Simulation summary

hybrid DFT (HSE06) run on Au2BaCa (space group P4/mmm, No. 123), substitutional rubidium on the barium site, site fraction 1/8 finished: DOS within ~0.4 eV of E_F = 0.561 states/eV per atom
DFT-PBEsol run on AsCu4La2P3 (space group Amm2, No. 38) finished: DOS within ~0.4 eV of E_F = 0.358 states/eV per atom, ΔE_mix vs. I4/mmm LaCu2P2 and I4/mmm LaCu2As2 = 1.090 meV/atom
DFT-PBEsol run on Ag2Al7Ca3 (space group R-3m, No. 166) finished: DOS within ~0.4 eV of E_F = 0.395 states/eV per atom
MGGAC run on Ti10ZnSb5 (space group C2) (remark: doubtful: the average over energy may be far from the value at the Fermi level itself, and can even change the other way) finished: DOS within ~0.4 eV of E_F = 0.820 states/eV per atom
r2SCAN+SOC run on L12 GeNi3, substitutional indium on the germanium site, site fraction 1/8 finished: DOS within ~0.4 eV of E_F = 0.724 states/eV per atom
DFT-PBEsol run on Ba3SrTa4Ir4 (space group I4mm) finished: DOS within ~0.4 eV of E_F = 0.859 states/eV per atom, ΔE_mix vs. P4/nmm SrTaIr and P4/nmm BaTaIr = 3.178 meV/atom
MS-B86bl run on TaW2MoP4 (space group P3m1) finished: DOS within ~0.4 eV of E_F = 0.403 states/eV per atom
DFT (LDA) run on PtS6Ta2 (space group C2/m, No. 12), substitutional arsenic on the sulfur site (site 1 of 3), site fraction 1/18 finished: DOS within ~0.4 eV of E_F = 0.185 states/eV per atom
AM05 run on YPt3Ni2 (space group P6/mmm), neutral H interstitial, 36-atom cell finished: DOS within ~0.4 eV of E_F = 0.871 states/eV per atom
r2SCAN+SOC run on CV2 (space group P-3m1, No. 164), substitutional bromine on the carbon site, site fraction 1/9 finished: DOS within ~0.4 eV of E_F = 0.643 states/eV per atom
DFT (r2SCAN) run on GaMg6Zn (space group C2/m, No. 12), neutral carbon interstitial, 32 atoms per supercell finished: DOS within ~0.4 eV of E_F = 0.349 states/eV per atom
DFT (r2SCAN) run on Cr3Si-type Nb3Sb, substitutional tantalum on the niobium site, site fraction 1/24 finished: DOS within ~0.4 eV of E_F = 0.657 states/eV per atom
DFT (r2SCAN) run on As2InSr2 (space group Cc, No. 9) finished: DOS within ~0.4 eV of E_F = 0.238 states/eV per atom
hybrid DFT (HSE06) run on LaNiGa3 (space group I4mm), Al substituting for Ga (6-fold site), 1 in 15 finished: DOS within ~0.4 eV of E_F = 0.375 states/eV per atom
HSE12s run on Ir4MgY (space group F-43m, No. 216), substitutional platinum on the iridium site, 25% Pt doping finished: DOS within ~0.4 eV of E_F = 0.590 states/eV per atom
DFT (r2SCAN) run on α-Ta2C (space group P-3m1) finished: DOS within ~0.4 eV of E_F = 0.245 states/eV per atom
r2SCAN+SOC run on HfV4Zr (space group F-43m, No. 216), neutral hafnium vacancy defect, 24 atoms per supercell finished: DOS within ~0.4 eV of E_F = 1.349 states/eV per atom
SOGGA11 run on C3Nb5W (space group P3m1, No. 156) finished: DOS within ~0.4 eV of E_F = 0.450 states/eV per atom
SCAN+rVV10 run on Al2GdSi2 (space group P-3m1, No. 164), substitutional calcium on the gadolinium site, site fraction 1/6 finished: DOS within ~0.4 eV of E_F = 0.275 states/eV per atom, spin polarization around the Fermi energy = 10.49 %, M_tot per cell = 36.39 Bohr magnetons, largest atomic spin magnetic moment = 6.956 Bohr magnetons
hybrid DFT (HSE06) run on NiZn3Zr4 (space group P4/mmm, No. 123), substitutional cadmium on the zinc site (site 2 of 2), site fraction 1/12 (remark: doubtful: the cells may differ in a second way, such as a distortion that only some of them made, so their differences needn't come from the stated change) finished: DOS within ~0.4 eV of E_F = 0.555 states/eV per atom
hybrid DFT (HSE06) run on La2Pd5Pt (space group Pbam, No. 55) finished: DOS within ~0.4 eV of E_F = 0.211 states/eV per atom
SOGGA11 run on MoReS2Te2 (space group Cm, No. 8) finished: DOS within ~0.4 eV of E_F = 0.246 states/eV per atom
DFT (LDA) run on MgNi8Y3 (space group Cm, No. 8), neutral yttrium vacancy defect (next to 12 Ni and 4 Y), 36 atoms per supercell finished: DOS within ~0.4 eV of E_F = 0.890 states/eV per atom
DFT-PBEsol run on IrPt2Zn (space group Cmmm, No. 65), neutral zinc-on-platinum antisite, 32 atoms per supercell finished: DOS within ~0.4 eV of E_F = 0.692 states/eV per atom